Simulation summary

DFT-PBEsol gives rhombohedral Cr₂GaC (11-20) (space group No. 166) (5.7 Å thick film) a workfunction of 4.20 eV.

vdW-DF-cx predicts that tetragonal Zr₂NbBi (1 1 0) (space group No. 123) (15.5 Å thick film) has a workfunction of 4.21 eV.

DFT-r2SCAN predicts that tetragonal SrTaIr (1 0 0) (space group No. 129) (4.5 Å thick film) has a workfunction of 2.40 eV.

DFT-PBEsol predicts that a (10-11)-oriented film of AgCu₂Sn₄ (thickness ≈ 7 Å, indices referred to the ordered cell, In substituted for the outermost Sn) has a workfunction of 4.03 eV.

DFT (LDA) predicts that a sheet of MnPtSe4 (space group C2/m) (2 layers) (remark: not the ground state) has a workfunction of 5.41 eV.

DFT-PBEsol gives tetragonal CaRhSb₂ (1 0 0) (space group No. 129) (8.6 Å thick film) a workfunction of 3.84 eV.

TM predicts that a (110)-oriented film of HgSb₂ (around 10 angstroms thick, outermost antimony swapped out for arsenic) has a workfunction of 4.63 eV.

DFT-r2SCAN predicts that monoclinic Mo₂P₃As (0 1 0) (space group No. 8) (7.9 Å thick film) has a workfunction of 4.34 eV.

DFT-PBEsol gives the (0001) surface of La2Pt6Zn (space group P-3m1) (18.2 Å film) a workfunction of 4.97 eV.

TASK gives tetragonal NdRu₂Ge₂ (1 0 0) (space group No. 139) (4.2 Å thick film) a workfunction of 3.92 eV.

DFT-PBEsol predicts that a (100)-oriented film of Y₈Ag₂Ga (thickness ≈ 8 Å, indices referred to the ordered cell, Li substituted for the outermost Ag) has a workfunction of 3.04 eV.

DFT-PBEsol gives the (100) surface of BaCa (space group P4/nmm) (9.3 Å film) a workfunction of 2.56 eV.

MVS gives monoclinic Zr₂CoGa (1 1 0) (space group No. 11) (9.1 Å thick film) a workfunction of 4.57 eV.

DFT-r2SCAN gives a (100) film of Sr2IrO3 (about 7 Å thick (on the ordered crystal's own axes)) a workfunction of 2.47 eV.

DFT-PBEsol predicts that orthorhombic Hf₂TaNbGe₂ (1 0 0) (space group No. 71) (7.6 Å thick film) has a workfunction of 4.17 eV.

HSE12s predicts that orthorhombic VPd₆Cu₅ (0 1 0) (space group No. 65) (17.5 Å thick film) has a workfunction of 4.61 eV.

DFT (LDA) gives tetragonal SrIn₈ (1 0 0) (space group No. 139) (14.7 Å thick film) a workfunction of 3.86 eV.

DFT-HSE06 predicts that a (010)-oriented film of Au₂Zn₂Al (slab thickness of about 14 Å, surface indexed in the ordered cell) has a workfunction of 4.32 eV.

vdW-DF-cx predicts that cubic WRu₂Al (1 1 0) (space group No. 225) (6.4 Å thick film) has a workfunction of 4.88 eV.

DFT-HSE06 gives a (11-20)-oriented film of SrAl (around 9 angstroms thick, outermost aluminum swapped out for gallium) a workfunction of 3.11 eV.

DFT-PBEsol predicts that a (100)-oriented film of CaAuZn₃ (around 8 angstroms thick, outermost gold swapped out for silver) has a workfunction of 3.65 eV.

vdW-DF2 predicts that tetragonal Ta₇Nb (1 0 0) (space group No. 139) (11.6 Å thick film) has a workfunction of 4.93 eV.

DFT-PBEsol predicts that tetragonal FeCoPt₄Ni₂ (1 0 0) (space group No. 139) (3.8 Å thick film) has a workfunction of 5.37 eV.

DFT (LDA) predicts that orthorhombic WIrO₄ (0 1 0) (space group No. 65) (13.4 Å thick film) has a workfunction of 4.86 eV.

DFT-PBEsol predicts that monoclinic Fe₂Ir (0 0 1) (space group No. 12) (17.5 Å thick film) has a workfunction of 5.11 eV.

TASK gives a (001)-oriented film of CoNi₂Al₂ (thickness ≈ 7 Å, indices referred to the ordered cell, Cu substituted for the outermost Ni) a workfunction of 4.23 eV.

DFT-HSE06 predicts that tetragonal Ti₆C₂N (1 0 0) (space group No. 136) (9.9 Å thick film) has a workfunction of 2.89 eV.

DFT-r2SCAN gives the (100) surface of Cu3In (space group I4/mmm) (3.8 Å film) a workfunction of 4.25 eV.

vdW-DF3-opt1 gives tetragonal MoRu₂Al (1 1 0) (space group No. 123) (8.4 Å thick film) a workfunction of 4.97 eV.

DFT (LDA) predicts that hexagonal Ti₃Co₂Ga₃ (10-10) (space group No. 189) (22.8 Å thick film) has a workfunction of 4.31 eV.

DFT (LDA) gives the (110) surface of In2GeSTe2 (space group I4mm) (8.9 Å film) (remark: doubtful: the cell's symmetry or starting geometry may have kept it from a lower structure) a workfunction of 4.60 eV.

DFT-HSE06 gives the (001) surface of Pt2NiCu3 (space group I41/amd) (16.5 Å film) a workfunction of 5.30 eV.